Computed values

crystal & symmetry & case & theory & E_strain [meV/atom] & uniaxial stress σ (positive in tension) [GPa] \\
\hline
Ba2ZrTiO6 & Fm-3m & -0.75% uniaxial strain along [111] & optB88-vdW & 0.657 & -1.990 \\